Calculated properties

We ran AM05 on ordered NiGe0.5Si0.5 in Pmn2_1, No. 31 (remark: doubtful: it includes the strain energy of another functional's geometry) and found that its formation energy is -0.45 eV/atom. We ran GGA-PBEsol on a Ba atom occupying a Ca lattice site in CaHF in F-43m, No. 216 (substituted fraction x = 1/8) and found that its computed widest band gap in the vicinity of the Fermi level is 3.986 eV and its computed HOMO-LUMO energy gap ΔEHL is 3.986 eV.